Calculated properties

## LaHgAsO (P4/nmm, no. 129)
DFT (PBE) results
density ρ: 8.44 g/cm³
E_compound − E_competing phases: 48 meV atom⁻¹
cohesion energy: 4.26 eV/atom

## SrCuSb2 (P4/nmm, no. 129)
DFT (PBE) results
density ρ: 6.15 g/cm³
E_compound − E_competing phases: 30 meV atom⁻¹
cohesion energy: 3.13 eV/atom
density of states at the Fermi level: 0.50 per eV per atom